Calculations on chalcopyrite beryllium silicon nitride (-1% (110) biaxial strain) with GGA-PBEsol (remark: without LO-TO splitting) yield an ω$_{max}$(Γ) of 899 cm-1.